Calculations on orthorhombic TiSi₃O₈ (space group No. 71) with RPA@r2SCAN yield an energy of mixing ΔE_mix (reference states: TiO₂ and SiO₂, both in space group P42/mnm) of 83.25 meV/atom.